DFT results

Formula  System  Functional  Remark  In 3d5/2 binding energy shift relative to the substrate peak [eV]
bare bixbyite In2O3(111)  surface In atom (bonded to 5 O, and to Cl of the adsorbate; 0.9 Å below the adsorbate-free surface's top heavy atom; one of 2 alike) beside reacted Cl2 (split into Cl (on O) and Cl (on In)), coverage 0.56 per nm²  PBEsol ΔSCF on r2SCAN+rVV10 geometries  its lab check passed, but had no case like this; other products may be lower  0.21
clean In0.5Ga0.5As(110) surface  surface In atom (bonded to 2 As, and to F and Cl of the adsorbate; 0.7 Å below the adsorbate-free surface's top heavy atom) beside reacted ClF3 (split into Cl (on As and In), F (on Ga), F (on In) and F (on Ga and In)), coverage 0.69 per nm²  HSE06 ΔSCF on r2SCAN+rVV10 geometries  its lab check passed, but had no case like this; the alloy is an ordered stand-in; other products may be lower  0.66